DFT results

Q: What does DFT-r2SCAN give for Mn2HfTe4 in C2/m?
A: The slowest magnon speed is 5.5 km/s.

Q: What does DFT-r2SCAN give for Cs<sub>3</sub>Fe<sub>2</sub>S<sub>4</sub> in Pnma, no. 62?
A: The slowest magnon speed is 2.2 km/s.

Task: estimate the DFT-r2SCAN result for NiAs-type VP in P6<sub>3</sub>/mmc, no. 194.
Answer: slowest magnon speed 56 km/s

Task: estimate the DFT-r2SCAN result for AlOsO4 in I41md.
Answer: slowest magnon speed 9.0 km/s